Simulation summary

compound, case, theory, remark, reaction energy for uptake of the ligand [eV]
SnF4(001), "reaction SnCl2* + F* + HCl(g) → SnCl3* + HF(g) at a top Sn atom (originally bonded to 6 F), 1.65 nm² cell", r2SCAN+rVV10, not checked against measurements; a state may be metastable, 0.46
amorphous SiO2 at a free-OH density of 1.4 nm⁻², "reaction Si* + CH3SH(g) → Si(SCH3)* + H* (on O) at a top Si atom (originally bonded to 4 O), 1.45 nm² surface cell", ωB97M-V//r2SCAN+rVV10, "not checked against measurements; one patch of a glass that a learned potential made; the site is in a strained three-membered ring; the surface is metastable, as it has a lower form", -1.09
β-ZrF4(-111), "reaction Zr(CH3)2* + F* + Al(CH3)3(g) → Zr(CH3)3* + AlF(CH3)2(g) at a top Zr atom (originally bonded to 6 F), 1.80 nm² cell", ωB97M-V//r2SCAN+rVV10, not checked against measurements, 0.57
α-AlF3(11-20), "reaction Al* + F* + HCl(g) → AlCl* + HF(g) at a top Al atom (originally bonded to 5 F), 1.39 nm² cell", rev-vdW-DF2//r2SCAN+rVV10, not checked against measurements, 0.28